* clean AlN(10-10), surface Al atom (bonded to 3 N, and to C of the adsorbate; 0.2 Å above the adsorbate-free surface's top heavy atom) beside reacted SiMe4 (split into C3H9Si (on Al and N) and CH3 (on Al)), coverage 1.08 per nm²: r2SCAN+rVV10 (remark: other products may be lower) length of the shortest aluminum–nitrogen bond 1.90 Å, Al-N bond length (max) 1.99 Å, Al–C bond length to the adsorbate 1.99 Å
* OH-terminated amorphous Al2O3 (7.2 OH nm⁻²), Al atom (in C6H19AlN3; bonded to 3 N, and to O of the surface) of reacted Al(NMe2)3 (turned into C6H19AlN3 (with H from the slab, on Al and O)), coverage 0.90 per nm²: r2SCAN+rVV10 (remark: one small patch, and a learned potential made the glass; the surface is metastable, as it has a lower form; other products may be lower) length of the shortest aluminum–nitrogen bond 1.81 Å, Al-N bond length (max) 1.99 Å, d(Al–O_surf) 1.75 Å, height above the topmost non-hydrogen atom of the adsorbate-free surface 0.4 Å